DFT results

At the DFT (PBEsol) level, the band of the torsion of OH bonded to Si (one mode per cell) at the reacting site after the step Mg-O-H* + Hf(NMe2)4 → Mg-O-Hf(NMe2)3* + HNMe2 (earlier: MgCp2 binds at O-H and loses Cp as CpH, then H2O replaces the grafted group's Cp with OH, releasing CpH) on hydroxylated α-cristobalite SiO₂(101) (single silanols, 4.9 OH/nm²) (1.6 nm² surface cell) (remark: not checked against measurements; the product may have lower forms; rough, from few k-points) shows an infrared intensity per cell, sum of the two in-plane polarizations of 120 km/mol.
At the DFT (PBEsol) level, the band of the symmetric Si-H stretch of SiH2 bonded to two Si (one mode per cell) at the reacting site after the step Si2H6(g) → Si2H5* + H* (at two neighbouring top atoms (bare Si and bare Si)) on otherwise H-covered Si(111) (1.2 nm² cell) (remark: not checked against measurements; the product may have lower forms; rough, from few k-points) shows an infrared intensity per cell, sum of the two in-plane polarizations of 59 km/mol.